Cd2ZnSe3 (space group Imm2) | AMSET without the carriers' screening of phonons (r2SCAN's bands fitted to HSE06's, with spin-orbit coupling) | Fröhlich scattering fraction for electrons in the impurity-free crystal at 300 K 97 % | AMSET peak σS² along the most favourable axis divided by σS² along the least favourable axis at equal n-type doping and 300 K 1.0 | n-type PF_max at 300 K (AMSET, best axis) 2.8 μW/(cm K²) | electrical conductivity at an electron concentration of 10¹⁹ cm⁻³ and 300 K (AMSET) 361 S/cm | μn from AMSET at 300 K and 10¹⁹ electrons/cm³ 226 cm²/(V s)
CuGaSnSe4 (space group I-4) | AMSET without the carriers' screening of phonons (r2SCAN's bands fitted to HSE06's, with spin-orbit coupling) | Fröhlich scattering fraction for electrons in the impurity-free crystal at 300 K 97 % | AMSET peak σS² along the most favourable axis divided by σS² along the least favourable axis at equal n-type doping and 300 K 1.4 | n-type PF_max at 300 K (AMSET, best axis) 5.3 μW/(cm K²) | electrical conductivity at an electron concentration of 10¹⁹ cm⁻³ and 300 K (AMSET) 349 S/cm | μn from AMSET at 300 K and 10¹⁹ electrons/cm³ 218 cm²/(V s)